formula & space group & case & theory & remark & result \\
\hline
interstitial F in amorphous In-Ga-Zn oxide (In:Ga:Zn = 2:1:2) & - & at a site where it rests at charge -1 as a fluoride ion, with F bonded to Zn at 2.18 Å, In at 2.30 Å, In at 2.45 Å, Fermi level at the conduction band minimum, against ½F2 & HSE06 (relaxed in HSE06) & a learned potential made the glass; not checked against measurements; one site in one model & ΔE$_f$ (charge -1) -2.98 eV \\
InGaZnO4 & P2/m & Ag on Ga's site, with its cations ordered, net spin 1 μB at charge +1 and 0 μB at charge 0 & HISS & - & generalized coordinate change ΔQ, charge states +1/0 4.85 amu^½ Å; largest shift in atomic position between the relaxed +1 and 0 charge states 0.29 Å \\
Ni located at the Σ7 (321)[$\bar{1}$11] symmetrical tilt grain boundary in body-centred cubic W & - & substituting for W 0.7 Å from the boundary plane, one solute atom per 0.94 nm² & DFT-r2SCAN & this method missed its lab check & segregation energy ΔE$_{seg}$ from a bulk W substitutional site (negative if bound) -0.53 eV \\
orthorhombic-phase (100) Hf$_{0.5}$Zr$_{0.5}$O$_2$ on top of a-SiO$_2$ & - & Zr atom (bonded to 6 O at 2.06 to 2.33 Å; 2.3 Å from the defect's centre; 0.9 Å into the orthorhombic Hf0.5Zr0.5O2 from the interface) at an O vacancy (charge -2; 0.3 Å into the orthorhombic Hf0.5Zr0.5O2 from the interface) in a stack & PBEsol ΔSCF on HSE06 geometries & atoms' shifts narrowly missed their lab check; one small model of the interface; the alloy is an ordered stand-in & defect-induced shift in the Zr 3d binding energy of the same atom -1.77 eV; initial-state contribution to the Zr 3d core-level shift relative to the same atom without the defect -1.03 eV; contribution of final-state screening to the zirconium 3d XPS shift compared with the same atom without the defect -0.74 eV \\